{"formula": "N dangling bond (backed by three Al) near the interface of Al2O3 on Al0.25Ga0.75N(0001)", "case": "1.1 Å into the Al0.25Ga0.75N from interface 2, the N face, (000-1), of Al0.25Ga0.75N against Al2O3, total charge 0, reaction: N-H + H′2 → N-H′ + HH′", "xc": "HSE06", "remark": "one path at one site in one model; not checked against measurements", "forward energy barrier [eV]": 2.03, "reverse barrier [eV]": 2.03, "energy difference between final and initial states, E_f − Ei [eV]": 0.00}
{"formula": "a C dangling bond (backed by three Si, a C adatom over a second-layer C) near the interface of SiO2 on the polar faces of 4H-SiC", "case": "0.5 Å into the amorphous SiO2 from interface 1, the Si face, (0001), of 4H-SiC against SiO2, total charge +1, reaction: among the atoms of C-H + H on an anion, a step that breaks C-H and C-H and forms C-C, Si-C and H-H", "xc": "HISS", "remark": "one path at one site in one model; a more direct path may be much lower; more than one step, with one saddle converged; the same calculation in HSE06 missed its lab check", "forward energy barrier [eV]": 3.22}
{"formula": "SiO2 layer on Si0.75Ge0.25(001) strained to match silicon in-plane", "case": "Si dangling bond (backed by two Si and one Ge, a centre of the Pb family) near the interface, 0.9 Å into the Si0.75Ge0.25 from interface 1, total charge 0, reaction: Si-F + H2O → Si-OH + HF", "xc": "HISS", "remark": "one path at one site in one model; the reactants have a lower arrangement; not checked against measurements", "forward energy barrier [eV]": 0.94, "energy difference between final and initial states, E_f − Ei [eV]": -0.11}
{"formula": "a Ge dangling bond (backed by three Ge) near the interface of GeO2 on Ge(001)", "case": "1.5 Å into the Ge from interface 2, total charge 0, reaction: Ge• + HF → Ge-F + H", "xc": "r2SCAN+rVV10", "remark": "one path at one site in one model; the released atom ends up bonded, not free; not checked against measurements", "forward energy barrier [eV]": 1.58, "reverse barrier [eV]": 0.47, "energy difference between final and initial states, E_f − Ei [eV]": 1.11}
{"formula": "an O vacancy near the interface of HfO2/SiO2 on Si(001) (model 2)", "case": "0.5 Å into the amorphous SiO2 from interface 1, the upper (001) face of Si against SiO2, total charge 0, reaction: Si-Si + H2O → Si-OH + H-Si", "xc": "r2SCAN+rVV10", "remark": "one path at one site in one model; the bonds that change differ from those named; not checked against measurements", "forward energy barrier [eV]": 2.43, "reverse barrier [eV]": 2.38, "energy difference between final and initial states, E_f − Ei [eV]": 0.05}
{"formula": "an O vacancy near the interface of SiO2 on Si(001)", "case": "5.9 Å into the amorphous SiO2 from interface 1, total charge 0, reaction: Si-Si + HCl → Si-Cl + H-Si", "xc": "HISS", "remark": "one path at one site in one model; an end point may not be fully relaxed; may include a change elsewhere in the stack; not checked against measurements", "forward energy barrier [eV]": 2.12, "reverse barrier [eV]": 1.70, "energy difference between final and initial states, E_f − Ei [eV]": 0.42}
{"formula": "O vacancy near the o-HfO2(100)/a-SiO2 interface", "case": "3.0 Å into the orthorhombic HfO2 from interface 1, total charge 0, reaction: among the atoms of the O vacancy + H2, a step that breaks Hf-H and forms Hf-H and Hf-H", "xc": "HSE06", "remark": "one path at one site in one model; a more direct path may be much lower; the start was held apart, and is no minimum; a doubtful saddle; no saddle lies above both ends; not checked against measurements", "forward energy barrier [eV]": 0.00}
{"formula": "a Si dangling bond (backed by three O) near the interface of SiO2 on Si0.5Ge0.5(001) strained to Si", "case": "3.6 Å into the amorphous SiO2 from interface 2, total charge 0, reaction: Si-Cl + H2O → Si-OH + HCl", "xc": "HISS", "remark": "one path at one site in one model; the reactants have a lower arrangement; not checked against measurements", "forward energy barrier [eV]": 1.21, "energy difference between final and initial states, E_f − Ei [eV]": -0.25}
{"formula": "an O vacancy near the interface of SiO2 on relaxed Si0.25Ge0.75(001)", "case": "0.1 Å into the Si0.25Ge0.75 from interface 1, total charge 0, reaction: Si-Si + H2 → Si-H + H-Si", "xc": "RPBE", "remark": "one path at one site in one model; may include a change elsewhere in the stack; the reactants have a lower arrangement; not checked against measurements", "forward energy barrier [eV]": 2.13, "energy difference between final and initial states, E_f − Ei [eV]": 0.32}
{"formula": "threefold-coordinated Ga atom with one dangling bond and three N neighbours, near the interface between SiO2 and GaN(1-100)", "case": "0.7 Å into the GaN from interface 2, total charge +1, reaction: Ga-H + H on an anion → bare Ga + H2", "xc": "HISS", "remark": "one path at one site in one model; the reactants have a lower arrangement; not checked against measurements", "forward energy barrier [eV]": 0.11, "energy difference between final and initial states, E_f − Ei [eV]": -0.25}
{"formula": "As atom with a dangling bond and two back bonds to Ga near the boundary between Al2O3 and As-terminated (001) GaAs", "case": "0.7 Å into the GaAs from interface 1, the upper As-terminated (001) face of GaAs against Al2O3, total charge +1, reaction: As-H → bare As + H in a nearby bond", "xc": "r2SCAN", "remark": "one path at one site in one model; a route with other bond changes is lower; the bonds that change differ from those named; not checked against measurements", "forward energy barrier [eV]": 1.48, "reverse barrier [eV]": 0.62}
{"formula": "threefold-coordinated Ga atom with one dangling bond and three As neighbours, near the interface between Al2O3 and In0.5Ga0.5As(110)", "case": "1.2 Å into the In0.5Ga0.5As from interface 1, the upper (110) face of In0.5Ga0.5As against Al2O3, total charge 0, reaction: Ga-H + H′2 → Ga-H′ + HH′", "xc": "r2SCAN", "remark": "one path at one site in one model; not checked against measurements", "forward energy barrier [eV]": 0.70, "reverse barrier [eV]": 1.18, "energy difference between final and initial states, E_f − Ei [eV]": -0.48}
{"formula": "threefold-coordinated Ge atom bonded to two Ge and one O, close to the HfO2/Ge(001) interface", "case": "0.4 Å into the Ge from interface 2, the lower (001) face of Ge against HfO2, total charge 0, reaction: Ge-H → bare Ge + H in a nearby bond", "xc": "HISS", "remark": "one path at one site in one model; more than one step, with one saddle converged; not checked against measurements", "forward energy barrier [eV]": 1.95, "reverse barrier [eV]": 0.54}
{"formula": "threefold-coordinated Ge atom bonded to two Ge and one O, close to the Al2O3/Ge(001) interface", "case": "0.3 Å into the Ge from interface 2, the lower (001) face of Ge against Al2O3, total charge 0, reaction: Ge-H + H′2 → Ge-H′ + HH′", "xc": "HSE06", "remark": "one path at one site in one model; more than one step, with one saddle converged; not checked against measurements", "forward energy barrier [eV]": 1.79, "reverse barrier [eV]": 1.79}
{"formula": "an O vacancy near the interface of amorphous SiO2 on β-Ga2O3(-201)", "case": "2.9 Å into the β-Ga2O3 from interface 1, total charge 0, reaction: the O vacancy + H2 → 2 H on its cations", "xc": "HSE06", "remark": "one path at one site in one model; not checked against measurements", "forward energy barrier [eV]": 0.46, "reverse barrier [eV]": 1.49, "energy difference between final and initial states, E_f − Ei [eV]": -1.03}